DFT results

r2SCAN+rVV10 gives the etch step (*N)Si(OH)3 + H2O(g) → *NH + Si(OH)4(g) (H2O breaking the last Si-N back bond, with a neighbouring group of the surface as the proton's relay; once the site has reacted with 2 H2O) on amorphous Si3N4 with 4.3 NH2 and 4.3 NH per nm² (at the Si that starts bonded to O at 1.63, O at 1.64, O at 1.64 and N at 1.71 Å, whose 1.71 Å bond breaks, 1.16 nm² cell) (remark: its edge-sharing tetrahedra may be unusually reactive; one patch of a glass that a learned potential made; one site of one small amorphous model; the surface is metastable, as it has a lower form) a highest occupied level of the slab (after the step, with any gaseous product gone, relative to vacuum) of -4.41 eV, a lowest unoccupied level of the slab (after the step, with any gaseous product gone, relative to vacuum) of -0.75 eV and a change in the cell's outward dipole (after the step, with any gaseous product gone, from the surface before the step) of 0.41 e Å.
r2SCAN+rVV10 gives the reaction O-Si(OEt)3* + H2O → O-Si(OH)(OEt)2* + EtOH (co-reactant's ligand exchange; following O-H* + Si(OEt)4 → O-Si(OEt)3* + EtOH; the grafted Si is bonded to one O of the surface) on hydroxylated α-Al2O3(0001), with 15.3 bridging OH per nm² (1.37 nm² cell) a highest occupied level of the slab (after the step, with any gaseous product gone, relative to vacuum) of -5.56 eV, a lowest unoccupied level of the slab (after the step, with any gaseous product gone, relative to vacuum) of -0.55 eV and a change in the cell's outward dipole (after the step, with any gaseous product gone, from the surface before the step) of -0.20 e Å.
r2SCAN+rVV10 predicts that the reaction F* + H* → HF(g) (recombinative desorption) at facing atoms of two dimer rows (Ge-F and Ge-H) on otherwise H-covered Si(001)-2×1 (2.36 nm² cell) (remark: a state with two lone dangling bonds may have a lower, spin-polarized form; its k-points omit Γ, so the gap may be too wide) has a highest occupied level of the slab (after the step, with any gaseous product gone, relative to vacuum) of -5.12 eV and a lowest unoccupied level of the slab (after the step, with any gaseous product gone, relative to vacuum) of -4.10 eV.
r2SCAN+rVV10 predicts that the etch step H(g) → H (on the site's neighbour Ge), with the surface's Ge-Ge parted (the first reaction of H• near the Ge-Ge back bond of (*Ge)2GeF2; once the site has reacted with 1 F2) on slab of Ge(111) whose top-layer atoms are each capped with one F (computational cell spanning 1.25 nm² in the surface plane) (remark: an adsorbed atom starts beneath the surface; its k-points omit Γ, so the gap may be too wide) has a highest occupied level of the slab (before the step, relative to vacuum) of -7.59 eV and a lowest unoccupied level of the slab (before the step, relative to vacuum) of -6.09 eV.
r2SCAN+rVV10 gives the reaction Y-O-H* + SiH3(NiPr2) → Y-O-SiH3* + HNiPr2 (next cycle's ligand exchange; following O-H* + YCp3 → O-Y(C5H5)2* + CpH and then O-Y(C5H5)2* + H2O → O-Y(C5H5)(OH)* + CpH and then O-Y(C5H5)(OH)* + H2O → O-Y(OH)2* + CpH; the grafted Y is bonded to three O and one OH of the surface) on α-cristobalite SiO2(101) surface with 4.9 single silanol groups/nm² (calculated in a cell of 1.63 square nanometers) (remark: a surface group had already gained or lost an atom, unlike in the equation; the reference surface relaxed to a lower form; the starting fragment isn't quite the equation's) a highest occupied level of the slab (after the step, with any gaseous product gone, relative to vacuum) of -7.17 eV, a lowest unoccupied level of the slab (after the step, with any gaseous product gone, relative to vacuum) of -1.59 eV and a change in the cell's outward dipole (after the step, with any gaseous product gone, from the surface before the step) of -0.33 e Å.